Computed values

Crystal & Space group & System & Method & Remark & Result \\
\hline
Na4CuPdF8 & P-1 & - & DFT-PBEsol & - & net moment 0.07 μB/atom \\
2H-carborundum & - & neutral C monovacancy (V_C), +1.5% biaxial strain in the (0001) plane, 36-atom supercell & PBE+D3 & doubtful & net spin moment of the cell 0.221 μB; largest spin moment on one atom 0.057 μB \\
Hf2CSi & No. 31 & (100) facet, 6.4 Å thick layer & DFT-PBEsol & - & work function 4.14 eV \\
gamma-titanium monoaluminide & No. 123 & (110) facet, 10.0 Å thick layer & DFT-PBEsol & - & surface energy 1.81 J/m2 \\